First-principles data

Calculations on hexagonal Au$_{3}$Ag (P6$_{3}$/mmc, No. 194) with r²SCAN yield a plasma frequency of 7.60 eV, a √⟨v_F²⟩ of 11.7 ×10⁵ m/s, a λ × ρ$_{0}$ of 10.8 ×10⁻¹⁶ Ω m², a minimum plasma frequency of 7.40 eV, a maximum plasma frequency of 7.98 eV and a product of resistivity and electron mean free path along the most favourable axis of 10.2 ×10⁻¹⁶ Ω m².
With r²SCAN, we obtain for hexagonal ordered Ba$_{0.5}$Sr$_{0.5}$ (P$\bar{6}$m2, No. 187) a plasma frequency of 1.45 eV, a √⟨v_F²⟩ of 3.21 ×10⁵ m/s, a λ × ρ$_{0}$ of 85.8 ×10⁻¹⁶ Ω m², a minimum plasma frequency of 1.29 eV, a maximum plasma frequency of 1.72 eV and a product of resistivity and electron mean free path along the most favourable axis of 64.8 ×10⁻¹⁶ Ω m².
With r²SCAN, we obtain for rhombohedral Sc$_{8}$Ge$_{3}$Se$_{4}$S (R$\bar{3}$m, No. 166) a plasma frequency of 3.57 eV, a √⟨v_F²⟩ of 6.29 ×10⁵ m/s, a λ × ρ$_{0}$ of 24.5 ×10⁻¹⁶ Ω m², a minimum plasma frequency of 3.46 eV, a maximum plasma frequency of 3.62 eV and a product of resistivity and electron mean free path along the most favourable axis of 24.0 ×10⁻¹⁶ Ω m².
Calculations on hexagonal CoTiSi (P$\bar{6}$2m, No. 189) with r²SCAN yield a plasma frequency of 1.92 eV, a √⟨v_F²⟩ of 2.46 ×10⁵ m/s, a λ × ρ$_{0}$ of 35.2 ×10⁻¹⁶ Ω m², a minimum plasma frequency of 0.68 eV, a maximum plasma frequency of 3.17 eV and a product of resistivity and electron mean free path along the most favourable axis of 13.2 ×10⁻¹⁶ Ω m².